Computed values

the reaction SiH3CH3* → CH3* + SiH3* on Si-terminated Mo3Si(110) precovered with 5.9 I per nm², 1.35 nm² cell / RPBE//rev-vdW-DF2 (remark: the layer rearranges into a higher form than its reference, and a lower one may exist) / Ea,app (from the gas-phase reactant) 2.59 eV